DFT results

Q: What does SCAN give for a 2D form of Pt3 S2 Se4?
A: The E_vac − E_CBM is 4.32 eV.

Q: What does GW (G₀W₀@HSE06) give for KHS in Pmc21?
A: The energy at which optical absorption first reaches 10 per micrometre is 6.995 eV, the 589 nm reflectivity is 3.941 %, the real part of the complex refractive index at 589 nm is 1.495, the k (589 nm) is 0.000, the real part of the complex refractive index at 193 nm is 1.730 and the k (193 nm) is 0.107.

Q: What does PBEsol+DMFT give for a (010)-oriented surface of Mn2 O7 Ta2 in C2/m (thickness t = 8.9 Å) (remark: not the ground state)?
A: The calculated VBM–CBM gap is 3.35 eV.

Q: What does PET-OMat-S (machine-learned potential) give for Al1 In4 P4 Sb1 in I-4m2 (remark: without LO-TO splitting)?
A: The highest phonon wavenumber at q = 0 (without LO–TO splitting) is 382 1/cm.

Task: estimate the r2SCAN result for a (010)-oriented surface of Ge1 Hf1 Si1 Ti1 in P21/m (thickness t = 5.5 Å).
Answer: surface energy σ 1.71 J/m^2

Q: What does HSE12s+SOC give for Al3 La1 Sc2 in P4/mmm?
A: The calculated VBM–CBM gap is 0.00 eV.

Q: What does PBEsol give for WTiO4 in Pmc21?
A: The average DOS within approximately ±0.4 eV of the Fermi level is 0.460 states/eV per atom, the Voigt–Reuss–Hill shear modulus is 30.04 GPa, the Hill-averaged Young's modulus is 71.89 GPa, the Poisson's ratio ν_H in the Hill approximation is 0.197, the longitudinal wave velocity of the polycrystalline aggregate is 3.990 km/s and the v_t (polycrystal) is 2.452 km/s.

Task: estimate the PBEsol result for a substitutional phosphorus impurity at the oxygen site (site 1 of 3) in Ba1 Ga1 O5 Ta1 in C2/c (1 out of 20) (remark: doubtful).
Answer: calculated maximum gap around the Fermi energy 1.005 eV

Q: What does r2SCAN give for Ge2 Hf2 P1 Ti1 Zr3 in Amm2?
A: The D_calc is 8.473 g cm⁻³, the average nearest-neighbour interatomic distance is 2.693 Å, the lattice parameter along the a axis is 3.753 Å, the lattice parameter b is 12.47 Å, the c lattice constant is 7.160 Å and the mean Ti–neighbor distance (12 nearest neighbors) is 2.946 Å.

Task: estimate the HSE06 result for a substitutional lead impurity at the molybdenum site in TiMo2AlC2 MAX phase (1 out of 16).
Answer: substitution energy E_sub 5.65 eV

Q: What does r2SCAN give for La3 Ni4 O10 Y1 in Pm?
A: The bulk modulus is 145 GPa.

Task: estimate the PBEsol result for Sr4Se3Te in I4/mmm (remark: doubtful).
Answer: CBM effective mass 0.36 mₑ

Q: What does r²SCAN+rVV10 give for a substitutional titanium impurity at the tin site in rock-salt tin selenide (1 out of 16) (remark: doubtful: the moment doesn't fit the electron count, so bands are partly filled on this k-mesh)?
A: The total magnetization of the cell is 1.879 μ_B and the largest atomic spin magnetic moment is 1.500 μ_B.

Task: estimate the HSE06 result for Ag1 Mg1 Sc4 Zn2 in R-3m.
Answer: average DOS within approximately ±0.2 eV of the Fermi level 0.550 states/eV per atom

Q: What does r2SCAN give for a neutral oxygen vacancy (next to 2 Fe and 2 Ti) in pseudobrookite-type iron dititanate (48-atom simulation cell, with respect to the elemental phases) (remark: doubtful)?
A: The formation energy E_f is 5.45 eV.

Task: estimate the MACE-MPA-0 (machine-learned potential) result for Co3 Rh1 in P4/mmm.
Answer: volume per atom 11.9 Å³ per atom